Calculated properties

Crystal	Symmetry	Case	Theory	Remark	E_vac − E_CBM [eV]	experimental value
ordered Mg0.25Cd0.75S0.5Te0.5	R3m	(11-20) face, 8.7 Å slab	DFT-r2SCAN	-	3.8	-
ordered Hf0.2Zr0.8O2	I4/m	(100) face, 8.0 Å slab	DFT-PBE	-	3.4	-
LiInO2	I41/amd	(100) surface, 6.5 Å film	DFT-r2SCAN	-	3.2	-
ordered In0.5Ga0.5Se0.5Te0.5	-	nanosheet	PBEsol+D3(BJ)	doubtful	4.5	-
chalcopyrite NaPN2	I-42d	(110) surface, 8.8 Å film	DFT (LDA)	-	2.6	-
BAl2As2Sb	Imm2	(100) face, 7.8 Å slab	PBE+D3(BJ)	-	4.5	-
AlH3	Pnnm	(010) surface, 3.7 Å film	HSE06+D3(BJ)	-	2.5	-
YCl3	C2/m	nanosheet, 1L	DFT-PBE	-	3.4	-
CsInSe3	P21/c	(010) face, 11.8 Å slab	DFT (LDA)	-	3.4	-
zinc-blende GaP	F-43m	(110) face, 11.6 Å slab	HSE06@PBE	-	4.0	electron affinity = 3.45 eV (single crystal, (110) face, cleaved surface, approximate preliminary value, photoemission)
W2MoS6	Cm	nanosheet, 1L	PBE+D3(BJ)	-	3.9	-
B3 MgO	-	(110) face, 21.2 Å slab	HSE06+D3(BJ)	-	2.1	MgO (Fm-3m): electron affinity = 1.2 eV
Sc2AlN3	P-3m1	(10-10) face, 8.1 Å slab	PW91	-	3.2	-
SnSSe	Cm	sheet, 2 layers	LAK	doubtful	5.0	-
ordered In0.5Ga0.5Sb0.5As0.5	R3m	(11-20) face, 4.3 Å slab	DFT (LDA)	-	4.0	-
ordered InSe0.5S0.5	P63mc	nanosheet, 1L	PBE+D3	doubtful	4.6	-